Computed values

Crystal  Case  Functional  Remark  Mean H-O ICOHP (added H bonded to 1 O) [eV]  Mean H-O bond order ICOBI (added H bonded to 1 O)
rutile SnO2 (110), bare to start, with adsorbed H at 14.0 per nm²  1.29 nm² supercell  r²SCAN+rVV10  a rebuilt layer, which a real surface needn't reach; electrons probably enter the slab's conduction band, so it's sensitive to the cell and method; from a provisional projection; sensitive to the slab's thickness  -9.13  0.74
rearranged, otherwise clean β-Ga2O3(010) slab with HCl adsorbed at an areal density of 10.2 nm⁻²  1.37 nm² supercell  r²SCAN+rVV10  a rebuilt layer, which a real surface needn't reach; from a provisional projection  -8.98  0.72
HF/fluorinated anatase TiO2(001) at 1.6 HF per nm², with 4.7 terminal F per nm²  1.28 nm² supercell  r²SCAN+rVV10  a rebuilt layer, which a real surface needn't reach; from a provisional projection  -9.12  0.75